Task: estimate the DFT (LDA) result for Cd2Zn2Se3Te [P3m1].
Answer: calculated band gap 0.00 eV